Calculated properties

When BrCl2Cs3 [P-6m2, hexagonal] (uniaxial strain ε = +1.6% along [0001]) is calculated with GGA-PBEsol, the effective mass of electrons is 0.40 mₑ.

When C12H8AgN5O3 [C2, monoclinic] is calculated with HISS, the effective mass of electrons is 2.19 mₑ.

We ran LMBJ on H6Rb3Rh [Fm-3m, cubic] (3 GPa) and found that its effective mass of electrons is 0.72 mₑ.

When B2Ge2H12N2 [P2_1/c, monoclinic] is calculated with HSE, the effective mass of electrons is 0.70 mₑ.

We ran r2SCAN+rVV10 on BrPdTe [C2/m, monoclinic] and found that its effective mass of electrons is 0.31 mₑ.

We ran LAK on CaO6RaSbSc [F-43m, cubic] (remark: doubtful) and found that its effective mass of electrons is 0.58 mₑ.

When LiSc2BiO6 [R3] is calculated with r2SCAN+rVV10+SOC, the effective mass of electrons is 0.77 mₑ.

We ran rev-vdW-DF2 on tungsten(VI) sulfide [Pbcn, orthorhombic] and found that its effective mass of electrons is 0.39 mₑ.